Computed values

Calculations on Bi substituting for Ge in PdGeS3 in C2/m, no. 12 (site fraction 1/6) with r²SCAN (remark: doubtful: it includes the strain energy of another functional's geometry) yield an energy of substitution of 1.68 eV.

With rMS-RPBEl, we obtain for F substituting for O in CaRh3O4 in Pm-3n, no. 223 (site fraction 1/16) (remark: doubtful: it includes the strain energy of another functional's geometry) an energy of substitution of -0.12 eV.

With TM, we obtain for La substituting for Y in YFeC in P42/mmc, no. 131 (site fraction 1/8) (remark: doubtful: it includes the strain energy of another functional's geometry) an energy of substitution of 0.83 eV.

With HSE, we obtain for Sb substituting for Si in Zr5Si3 in P-31m, no. 162 (site fraction 1/18) an energy of substitution of 0.37 eV.

With r2SCAN+D3(BJ)-ATM, we obtain for Pd substituting for Rh (next to 11 Nb and 3 Rh) in Nb13Rh3 in Amm2, no. 38 (site fraction 1/6) an energy of substitution of 0.52 eV.

With LDA, we obtain for Cd substituting for Al in Y4AlS3 in Cmmm, no. 65 (site fraction 1/4) (remark: doubtful: it includes the strain energy of another functional's geometry) an energy of substitution of 0.17 eV.

With HSE, we obtain for vanadium substituting for Zr (site 2 of 2) in Lu4Zr3O12 in P-1, no. 2 (site fraction 1/6) (remark: doubtful: it includes the strain energy of another functional's geometry) an energy of substitution of 3.55 eV.

Calculations on P substituting for N in Y9In3N2 in P-3m1 (1 in 4) with SevenNet-0 (machine-learned potential) yield an energy of substitution of 1.34 eV.

With r²SCAN, we obtain for Be substituting for Co in PdCoO2 delafossite (site fraction 1/7) an energy of substitution of -1.97 eV.

With r2SCAN+SOC, we obtain for Si substituting for Ge (site 2 of 3) in Sr2Pd3InGe4 in C222, no. 21 (site fraction 1/12) (remark: doubtful: it includes the strain energy of another functional's geometry) an energy of substitution of -0.06 eV.

Calculations on As substituting for S in AgAuS in P21/m, no. 11 (site fraction 1/12) with r2SCAN+D3(BJ) yield an energy of substitution of 1.18 eV.

With GGA-PBEsol, we obtain for vanadium substituting for Si in tantalum disilicide in P3212, no. 153 (site fraction 1/18) an energy of substitution of 1.56 eV.

With r²SCAN, we obtain for Sb substituting for S (site 3 of 3) in CsAgTeS3 in P21/c, no. 14 (site fraction 1/12) an energy of substitution of 1.95 eV.

Calculations on Hf substituting for Bi in GeBi2Te4 in R-3m, no. 166 (site fraction 1/8) with r2SCAN+rVV10 yield an energy of substitution of -1.08 eV.

Calculations on Ru substituting for Pb in rock-salt PbSe in Fm-3m (1 in 16) with r2SCAN+rVV10 (remark: doubtful: it includes the strain energy of another functional's geometry) yield an energy of substitution of 3.13 eV.

Calculations on Pt substituting for Pd (site 4 of 5) in MnPd14Cu in P4/mmm (1 in 28) with r2SCAN+rVV10 yield an energy of substitution of -0.17 eV.

With HSE, we obtain for Bi substituting for As (site 5 of 7) in InGa6As7 in Cm, no. 8 (site fraction 1/21) (remark: doubtful: it includes the strain energy of another functional's geometry) an energy of substitution of 1.18 eV.

With GGA-PBEsol, we obtain for Ga substituting for Ge in BaNi3Ge2 in P63/mmc (1 in 12) an energy of substitution of 0.37 eV.

Calculations on Cd substituting for Ga in Sr5Au2Ga in Fmmm, no. 69 (site fraction 1/4) with r²SCAN yield an energy of substitution of 0.10 eV.

With HSE, we obtain for In substituting for Ti in TiRh3 in Pm-3m, no. 221 (site fraction 1/8) an energy of substitution of 2.03 eV.

With MACE-MPA-0 (machine-learned potential), we obtain for Cd substituting for Au in SrAu2Ga in P63/mmc (1 in 16) an energy of substitution of 0.49 eV.

With r²SCAN, we obtain for Ag substituting for In (6-fold site) in SrIn5 in F-43m, no. 216 (site fraction 1/20) (remark: doubtful) an energy of substitution of 0.01 eV.

Calculations on Cd substituting for Mg in MgRh4Zn2In in P4/mmm, no. 123 (site fraction 1/4) with SevenNet-0 (machine-learned potential) yield an energy of substitution of 1.11 eV.

Calculations on Sn substituting for Ge in BaAg2GeSe4 in I222, no. 23 (site fraction 1/4) with BEEF-vdW (remark: doubtful: it includes the strain energy of another functional's geometry) yield an energy of substitution of -0.11 eV.